Calculated properties

VFeGa (I4mm), (110) surface, 18.1 Å film by r2SCAN meta-GGA => surface energy per unit area 1.93 J/m²
L10 FeNi (P4/mmm), (110) surface, 7.0 Å film by EAM (force field) => surface energy per unit area 1.70 J/m²
Zr6FeCo5 (Cmmm), (010) facet, 13.3 Å film by EAM (force field) => surface energy per unit area 2.01 J/m²
AlGeO3 (P-31m), (11-20) facet, 4.8 Å film by r2SCAN meta-GGA => surface energy per unit area 1.63 J/m²